Simulation summary

NaZn4As3 in R-3m was studied in r2SCAN+rVV10, where its modulus of rigidity (G) equals 31 GPa and its tensile modulus equals 77 GPa. Within r2SCAN meta-GGA, Hf8C5 in R-3m, #166 is found to have a modulus of rigidity (G) of 115 GPa and a tensile modulus of 284 GPa.